DFT results

Q: What does PBE give for cubic Mg₃Zr (Pm3̄m, no. 221)?
A: The N(E) within ~0.2 eV of E_F is 0.940 states/eV per atom and the average band velocity magnitude at E_F is 3.429 10⁵ m/s.

Q: What does LDA give for SnGe5C2 (P3m1)?
A: The N(E) within ~0.2 eV of E_F is 0.363 states/eV per atom.